A (110)-oriented surface of Nb5In in P4/mmm (9.6 Å thin film) was studied in BEEF-vdW, where its DOS within ~0.2 eV of EF equals 1.166 states/eV per atom.

Y2Ni2Sn in P4/mbm was studied in GGA-PBEsol, where its DOS within ~0.2 eV of EF equals 0.635 states/eV per atom.

Within GGA-PBEsol, the (010) surface of CoNiCu4 in Cm (4.9 Å film) is found to have a DOS within ~0.2 eV of EF of 0.851 states/eV per atom, a spin polarization near the Fermi level of -59.47 % and a highest spin magnetic moment among all atomic sites of 1.799 μB.

The (10-10) surface of YZn2Ga in P63/mmc (7.4 Å film) was studied in GGA-PBEsol, where its DOS within ~0.2 eV of EF equals 0.499 states/eV per atom.

Within DFT-LDA, the (110) surface of Y3ScAg2 in P4/mmm (10.0 Å film) is found to have a DOS within ~0.2 eV of EF of 1.189 states/eV per atom.

Within HSE12, a (100)-oriented surface of Rh3In in Pmmn (4.5 Å thin film) is found to have a DOS within ~0.2 eV of EF of 0.394 states/eV per atom.

Within HISS, a film, in (001) orientation, of FeCoNi (with a thickness of about 11 Å, orientation given in the ordered crystal's own axes) (remark: doubtful: the cells may be in different spin or electronic states, so their differences needn't come from the stated change) is found to have a DOS within ~0.2 eV of EF of 0.172 states/eV per atom and a spin polarization near the Fermi level of 1.87 %.

A film, in (110) orientation, of Sr4ZnIn (~8 Å thick) was studied in r²SCAN, where its DOS within ~0.2 eV of EF equals 0.851 states/eV per atom.

A (11-20)-oriented surface of SrAu3 in R-3m (7.0 Å thin film) was studied in r²SCAN, where its DOS within ~0.2 eV of EF equals 0.217 states/eV per atom.

A (101)-oriented surface of Fe2CoB2 in P4/mbm (5.0 Å thin film) was studied in r²SCAN, where its DOS within ~0.2 eV of EF equals 0.618 states/eV per atom, its spin polarization near the Fermi level equals -38.42 % and its highest spin magnetic moment among all atomic sites equals 2.924 μB.

Within DFT-LDA, a (100)-oriented surface of MnFe2Ni3 in C2/m (14.9 Å thin film) is found to have a DOS within ~0.2 eV of EF of 1.325 states/eV per atom, a spin polarization near the Fermi level of -47.29 % and a highest spin magnetic moment among all atomic sites of 3.122 μB.

A film, in (110) orientation, of ZrTaRu (~11 Å thick) was studied in HSE12s, where its DOS within ~0.2 eV of EF equals 0.651 states/eV per atom.

Within GGA-PBEsol, a (11-20)-oriented surface of PdNi2InSb in P3m1 (6.3 Å thin film) is found to have a DOS within ~0.2 eV of EF of 0.688 states/eV per atom.

Within GGA-PBEsol, Ta6VFe in I4/mmm is found to have a DOS within ~0.2 eV of EF of 0.998 states/eV per atom, a Hill shear modulus of 64.13 GPa, an E_Hill of 175.0 GPa, an elastic modulus C11 of 299.6 GPa, an elastic modulus C12 of 179.3 GPa and an elastic modulus C13 of 166.4 GPa.

A (111)-oriented surface of L12 ScRh3 (9.0 Å thin film) was studied in GGA-PBEsol, where its DOS within ~0.2 eV of EF equals 0.952 states/eV per atom.

The (010) surface of La8Ag2Al in C2/m (7.7 Å film) was studied in HSE (remark: doubtful: the cells may differ in a second way, such as a distortion that only some of them made, so their differences needn't come from the stated change), where its DOS within ~0.2 eV of EF equals 1.003 states/eV per atom.

Within HSE, a (010)-oriented surface of PdNiSn4 in P21/c (7.0 Å thin film) (remark: doubtful: the cells may differ in a second way, such as a distortion that only some of them made, so their differences needn't come from the stated change) is found to have a DOS within ~0.2 eV of EF of 0.200 states/eV per atom.

Within GGA-PBEsol, a film, in (110) orientation, of Y5PdTe4 (roughly 13 angstroms thick, using the ordered phase's crystallographic axes, outermost tellurium atoms replaced by selenium) is found to have a DOS within ~0.2 eV of EF of 0.759 states/eV per atom.

Within GGA-PBEsol, IrRhCoNi in R3m is found to have a DOS within ~0.2 eV of EF of 1.373 states/eV per atom, a mean magnitude of the group velocity on the Fermi surface of 2.899 10⁵ m/s, a spin polarization near the Fermi level of -29.12 %, a Hill shear modulus of 142.0 GPa, an E_Hill of 363.7 GPa and an elastic modulus C11 of 515.2 GPa.

Within HSE, the (110) surface of TiNb2Mo3 in P4/mmm (6.7 Å film) (remark: doubtful) is found to have a DOS within ~0.2 eV of EF of 0.711 states/eV per atom.

Within TM, a (100)-oriented surface of YRh2Sn in I4/mmm (8.9 Å thin film) is found to have a DOS within ~0.2 eV of EF of 0.399 states/eV per atom.

A (110)-oriented surface of MnNiSn in F-43m (8.2 Å thin film) was studied in r²SCAN, where its DOS within ~0.2 eV of EF equals 0.439 states/eV per atom and its highest spin magnetic moment among all atomic sites equals 4.118 μB.

Within TASK, a (11-20)-oriented surface of WC-type HfS (8.4 Å thin film) is found to have a DOS within ~0.2 eV of EF of 0.414 states/eV per atom.

A (001)-oriented surface of Ir2Rh in I41/amd (22.9 Å thin film) was studied in HSE, where its DOS within ~0.2 eV of EF equals 0.830 states/eV per atom.

Within DFT-LDA, Ti5ZnGa2 in I4/mmm is found to have a DOS within ~0.2 eV of EF of 0.962 states/eV per atom.

Within r²SCAN, a (001)-oriented surface of Ru6Al5P in Immm (12.5 Å thin film) is found to have a DOS within ~0.2 eV of EF of 0.747 states/eV per atom.

Within GGA-PBEsol, a (101)-oriented surface of CaLaCo4As4 in P4/mmm (14.8 Å thin film) is found to have a DOS within ~0.2 eV of EF of 0.649 states/eV per atom, a spin polarization near the Fermi level of 11.22 % and a highest spin magnetic moment among all atomic sites of 0.741 μB.

Within optB86b-vdW, bct Sn in I4/mmm is found to have a DOS within ~0.2 eV of EF of 0.528 states/eV per atom and a mean magnitude of the group velocity on the Fermi surface of 15.20 10⁵ m/s.

A (110)-oriented surface of HfZr3CN3 in P4mm (4.6 Å thin film) was studied in GGA-PBEsol, where its DOS within ~0.2 eV of EF equals 0.415 states/eV per atom.

A film, in (10-11) orientation, of BaFe2H6 (with a thickness of about 9 Å, orientation given in the ordered crystal's own axes) was studied in GGA-PBEsol, where its DOS within ~0.2 eV of EF equals 0.236 states/eV per atom, its spin polarization near the Fermi level equals -33.87 % and its highest spin magnetic moment among all atomic sites equals 2.366 μB.

Within GGA-PBEsol, the (001) surface of HfNb2Ge in Cmcm (6.1 Å film) is found to have a DOS within ~0.2 eV of EF of 1.105 states/eV per atom.

Within rev-vdW-DF2, AgCuAu2Sn2 in Immm (remark: doubtful: it relaxed to a cell whose proportions differ from the given one's by over 8%) is found to have a DOS within ~0.2 eV of EF of 0.347 states/eV per atom.